With r²SCAN+rVV10, we obtain for the (211) In5Bi2Te surface (I4/mcm, no. 140) a WF of 4.25 eV.
With r2SCAN, we obtain for the (10-10) CaRh3B2 surface (P6/mmm, no. 191) a WF of 2.86 eV.